DFT results

Compound & Space group & Theory & Remark & Mean atomic volume [Å³/atom] \\
\hline
CoSr2N2O8 & C2/m & DFT-PBEsol & doubtful & 12.6 \\
Zr4SiCdC2 & P-6m2 & DFT-r2SCAN & - & 17.3 \\